At the r²SCAN+D3(BJ)+SOC level, In3Rh7 in C2/m, no. 12 shows a density of states within about 0.2 eV of the Fermi level of 0.980 states/eV per atom.